An O atom (bonded to 2 In and 1 Ga; to 2 In, 1 Ga and 1 Zn without the defect; 3.21 Å from the defect) at an O vacancy holding one H (charge -1; as H on metal; the missing O was bonded to 1 In and 3 Zn; nearest metals Zn at 1.7 Å, In at 2.0 Å, Zn at 2.3 Å, Zn at 3.1 Å and Zn at 3.2 Å) in amorphous InGaZnO4 of low density (4.75 g/cm³) was studied in r²SCAN (remark: such values missed their lab check; a learned potential made the glass; it may ionize in a larger cell; metals trap two of the electrons, and in HSE06 such forms are almost never as stable as charge +1), where its ¹⁷O C_Q equals 4.73 MHz and its η (EFG) equals 0.25.

Within r²SCAN, an O atom (bonded to 1 In, 1 Ga and 1 Zn; 3.07 Å from the defect) at an O vacancy (charge 0; the missing O was bonded to 2 In and 2 Zn; nearest metals Zn at 1.6 Å, Zn at 1.7 Å, In at 1.9 Å, In at 2.6 Å and Ga at 3.4 Å) in non-crystalline In–Ga–Zn oxide with [In]:[Ga]:[Zn] = 2:1:2 (remark: not checked against measurements; a learned potential made the glass; with the core hole its sign may differ) is found to have an initial-state O 1s core-level shift (CLS) from the mean O binding energy in the defect-free film of -0.46 eV and an O 1s binding energy shift in the initial-state approximation, relative to the same atom without the defect of -0.03 eV.

Within r2SCAN + spin-orbit coupling + Boltzmann transport with a constant mean free path, NbRh3 [P63/mmc] (r2SCAN structure) (remark: not checked against measurements) is found to have a three-axis-averaged transverse orbital Δρ/ρ(0) at Bℓ = 100 T nm (ℓ the mean free path) of 1.9 %, a three-axis-averaged transverse orbital Δρ/ρ(0) at Bℓ = 1000 T nm (ℓ the mean free path) of 33 %, a longitudinal orbital MR ratio [ρ(B) − ρ(0)]/ρ(0) at Bℓ = 100 T nm, three-axis mean of 0.35 % and a longitudinal orbital MR ratio [ρ(B) − ρ(0)]/ρ(0) at Bℓ = 1000 T nm, three-axis mean of 5.1 %.

NH3 adsorbed on hydroxylated α-Al2O3(0001), with 5.1 terminal OH and 5.1 bridging OH per nm² (coverage 0.73 per nm², intact) was studied in r2SCAN+rVV10 (remark: at best metastable, as a reacted form is lower in r2SCAN+rVV10; a bond of the surface opens), where its shortest N_ads–Al_surf bond distance equals 2.07 Å, its shortest H-bond distance r(H···O), adsorbate N-H donor equals 2.22 Å and its largest N-H bond length change upon adsorption equals 0.017 Å.